[DFT (r2SCAN)] Ba3Bi2O16P4 (No. 15), (1 1 0) face, top layer O (out of 3 O), then 2 O (out of 3 O) and Ba, from the bulk band edges: ionization energy = 6.4 eV
[hybrid DFT (HSE06)] F3NSr3 (No. 221), (1 0 0) face, top layer SrF2, then Sr2NF, from the bulk band edges: ionization energy = 2.5 eV
[r²SCAN+U] LaMoO4 (No. 63), (1 1 0) face, top layer 2 O, then Mo, from the bulk band edges: ionization energy = 5.2 eV
[DFT (r2SCAN)] Sr6GaN5 (P63/mcm), (0001) surface, ending in half a plane of Sr over 2 N, from the bulk band edges (remark: The ionisation energy lies outside the usual range, so it may be wrong): ionization energy = 2.3 eV
[DFT (r2SCAN)] Cu2MgO4 (No. 88), (2 1 1) face, top layer O, then O and MgO, from the bulk band edges: ionization energy = 6.9 eV
[hybrid DFT (HSE06)] GaIn3Sb4 (No. 215), (1 0 0) face, top layer a half layer of In, then 2 Sb, from the bulk band edges: ionization energy = 4.5 eV
[hybrid DFT (HSE06)] NaCl-type strontium selenide, (1 1 0) face, top layer a half layer of SrSe, then SrSe, from the bulk band edges: ionization energy = 5.1 eV
[hybrid DFT (HSE06)] oxide argyrodite BrLi6O5P, (2 1 1) face, top layer Br (out of O2PBr), then Li, O and 2 Li, from the bulk band edges: ionization energy = 7.9 eV
[r²SCAN+rVV10] Ba2SiTe4 (No. 11), (0 0 1) face, top layer Ba, then Te, from the bulk band edges: ionization energy = 4.0 eV
[hybrid DFT (HSE06)] Li2B10H10 (P6422), (0001) surface, ending in 2 H over Li, from the bulk band edges: ionization energy = 7.4 eV
[DFT (r2SCAN)] Ba2O5Ta (No. 62), (1 0 0) face, top layer BaO2, then O, Ta and Ba, from the bulk band edges: ionization energy = 5.7 eV
[hybrid DFT (HSE06)] Bi2InCrO6 (P21/c), (001) surface, ending in BiO over O, from the bulk band edges: ionization energy = 5.0 eV
[hybrid DFT (HSE06)] orthorhombic potassium cadmium fluoride (No. 62), (0 1 0) face, top layer F, then Cd, from the bulk band edges: ionization energy = 7.8 eV
[hybrid DFT (HSE06)] Ba3Ga10GeO20 (No. 12), (0 1 0) face, top layer 2 O, then 2 Ga, from the bulk band edges: ionization energy = 8.2 eV
[hybrid DFT (HSE06)] CuLu3O6 (No. 2), (0 1 2) face, top layer O, then O and LuO, from the bulk band edges: ionization energy = 7.3 eV
[hybrid DFT (HSE06)] O3TaZn (No. 2), (1 0 2) face, top layer O, then O and Zn, from the bulk band edges: ionization energy = 6.1 eV
[DFT (r2SCAN)] Ba3Ir(CN)3 (P63/m), (0001) surface, ending in Ba3Ir(CN)3 over Ba3Ir(CN)3, from the bulk band edges: ionization energy = 2.2 eV
[r²SCAN+rVV10] chalcostibite copper antimony disulfide, (1 0 2) face, top layer S, then 2 Cu, from the bulk band edges: ionization energy = 5.0 eV; vs experiment: CuSbS2 (Pnma): ionisation energy 4.98 eV (thermally treated, after in vacuo surface cleaning, residual Na and oxide, XPS)
[hybrid DFT (HSE06)] AgSe4Sn2Y (No. 10), (0 0 1) face, top layer a half layer of Sn, then 2 Se, from the bulk band edges: ionization energy = 4.0 eV
[DFT (r2SCAN)] SrGe(PO4)2 (C2/m), (11-2) surface, ending in O over O and 2 O, from the bulk band edges: ionization energy = 8.2 eV
[hybrid DFT (HSE06)] inverse perovskite potassium auride oxide, (1 1 0) face, top layer a half layer of K, then KAuO, from the bulk band edges (remark: The ionisation energy lies outside the usual range, so it may be wrong): ionization energy = 2.2 eV
[hybrid DFT (HSE06)] SeTeZn2 (No. 8), (3 0 -1) face, top layer Zn3Te2Se2, then Zn, from the bulk band edges: ionization energy = 5.8 eV
[r²SCAN+rVV10] AgCd2InS4 (No. 8), (0 0 1) face, top layer Cd, then S, from the bulk band edges: ionization energy = 5.3 eV
[r²SCAN+rVV10] Mg(ClO4)2·2H2O (No. 12), (1 0 0) face, top layer O, then O and 2 H, from the bulk band edges: ionization energy = 8.4 eV
[hybrid DFT (HSE06)] NZP-type BaO24P6Zr4, (0001) face, top layer Zr, then 3 O, from the bulk band edges: ionization energy = 9.5 eV
[DFT (r2SCAN)] alpha-lanthanum scandium borate, (1 0 -2) face, top layer a half layer of B4O12, then LaSc3, from the bulk band edges: ionization energy = 7.6 eV
[DFT (r2SCAN)] CaCoN3 (No. 12), (1 1 -1) face, top layer N, then N and CaCoN, from the bulk band edges: ionization energy = 3.6 eV
[hybrid DFT (HSE06)] Na2UO4 (Pbam), (110) surface, ending in Na over O, from the bulk band edges: ionization energy = 5.8 eV
[DFT (r2SCAN)] H7Mg2Sm (No. 92), (0 0 1) face, top layer a half layer of H, then Mg, H, SmH3, H, Mg, 2 H, Mg, H, SmH3, H, Mg, 2 H, Mg, H, SmH3, H, Mg and 2 H, from the bulk band edges (remark: 4f levels left out): ionization energy = 6.6 eV
[hybrid DFT (HSE06)] ilmenite nickel titanate (No. 148), (0001) face, top layer Ni, then 3 O, from the bulk band edges: ionization energy = 6.3 eV
[hybrid DFT (HSE06)] Ba2O11Te2V2 (No. 11), (1 0 0) face, top layer 2 O, then 2 Ba, from the bulk band edges: ionization energy = 6.5 eV
[hybrid DFT (HSE06)] Ge2S3Se (No. 8), (2 0 -1) face, top layer S, then Se, from the bulk band edges: ionization energy = 6.8 eV